Computed values

| formula | symmetry | system | functional | remark | result |
|---|---|---|---|---|---|
| zinc-blende aluminium antimonide | - | +1.5% shear deformation between [110] and [001] | PET-OMAD-S (machine-learned potential) | - | ΔE vs. the undeformed cell 0.772 meV/atom; τ 0.571 GPa |
| SnAuAg4 | C2 | -3.6% [001] uniaxial strain | LDA | doubtful | ΔE vs. the undeformed cell 7.503 meV/atom |
| KCsBrI | R3m | +2% [0001] uniaxial strain | PBEsol | - | ΔE vs. the undeformed cell 0.558 meV/atom; tension-positive uniaxial stress 0.206 GPa |
| Ti4ZnCoN2 | Amm2 | +2.4% biaxial strain in the (010) plane, other dimensions held | PET-OMat-S (machine-learned potential) | - | ΔE vs. the undeformed cell 16.70 meV/atom; ⟨σ∥⟩ (tension positive) 8.688 GPa |
| ZnBa2Te2F2 | P-4m2 | +1.12% shear deformation between [001] and [100] | SevenNet-0 (machine-learned potential) | - | ΔE vs. the undeformed cell 0.216 meV/atom; τ 0.227 GPa |
| tetragonal PbTiO3 | P4mm | -3.6% uniaxial strain along [100] | AM05 | - | ΔE vs. the undeformed cell 6.225 meV/atom; tension-positive uniaxial stress -3.495 GPa |
| Al4SiC4 | P63mc | +0.75% uniaxial strain along [11-20] | PBEsol | - | ΔE vs. the undeformed cell 0.614 meV/atom; tension-positive uniaxial stress 2.327 GPa |
| Ti2ZnN | P63/mmc | -1.2% uniaxial strain along [1-100] | MACE-MPA-0 (machine-learned potential) | - | ΔE vs. the undeformed cell 1.264 meV/atom; tension-positive uniaxial stress -2.499 GPa |